Computed values

Crystal, Symmetry, System, Method, Remark, Result
I1 La2 Zn2, "P-6m2, No. 187", -, PBEsol, -, density of states within about 0.2 eV of the Fermi level 0.844 states/eV per atom; shear modulus (Hill average) 31.29 GPa; Young's modulus (Hill average) 78.23 GPa; elastic constant C11 98.82 GPa; elastic constant C12 31.36 GPa; elastic constant C13 35.83 GPa
Mg3Zr2TiN6, C2/m, -, r²SCAN, doubtful, mean electron mass 0.42 electron masses
H3F2, P1, at 6 GPa, rSCAN, -, calculated smallest direct gap 9.444 eV
SrMg2N2, P-3m1, -, PET-OMat-S+D3(BJ) (machine-learned potential), -, volume 14.2 Å³ per atom
P1 Pt5 Sc1, "P4/mmm, No. 123", -, PBEsol, -, volume 15.3 Å³ per atom
Al1 Au3, "P63/mmc, No. 194", -, LDA, doubtful: it includes the strain energy of another functional's geometry, energy of formation -0.24 eV per atom
Cu2 Nb1, "I4/mmm, No. 139", -, r²SCAN, -, lattice constant a 2.718 Å; lattice constant c 11.12 Å; density 8.897 g/cm³; mean distance to the nearest neighbour 2.567 Å
Ga2Al5As5P2, R3m, -, PET-OMat-S (machine-learned potential), -, lowest optical phonon at the zone centre (negative if imaginary) 40.07 cm⁻¹; mean lattice thermal conductivity at 300 K 43.17 W/(m K); lattice thermal conductivity across the c axis at 300 K 45.48 W/(m K); lattice thermal conductivity along the c axis at 300 K 38.57 W/(m K); mean lattice thermal conductivity at 300 K with a single isotope of each element 43.70 W/(m K)
Ga1 V1, "Cmmm, No. 65", -, PBEsol, doubtful: it relaxed to a cell whose proportions differ from the given one's by over 8%, volume 13.5 Å³ per atom
Au2 Nb1 W1, "Pmmm, No. 47", in the NbWIr2 lattice, HSE06, -, calculated band gap 0.00 eV
Al1 Ga1 Ti1 Zn1, "Pmmm, No. 47", -, r²SCAN, -, volume 14.9 Å³ per atom
K2RuZnC6N6, Fm-3m, -, revPBE0, -, calculated band gap 5.88 eV
Mo1 Sb1 Ti2, "P4/mmm, No. 123", -, PBEsol, -, density of states within about 0.2 eV of the Fermi level 0.792 states/eV per atom; mean Fermi velocity 3.227 10⁵ m/s; shear modulus (Hill average) 67.81 GPa; Young's modulus (Hill average) 177.9 GPa; elastic constant C11 225.1 GPa; elastic constant C12 133.9 GPa
CuBOSe, Cc, -, PBEsol, -, shortest distance from B to its first shell of neighbours 1.398 Å; longest distance from B to its first shell of neighbours 1.403 Å
F1 Mg1 N1 Sr1, "R3m, No. 160", -, EV93, -, mean electron mass 0.42 electron masses
Au8 Ba1 La2 Sr1, "Immm, No. 71", -, PET-MAD-S 1.6 (machine-learned potential), without LO-TO splitting, top optical phonon 130 cm⁻¹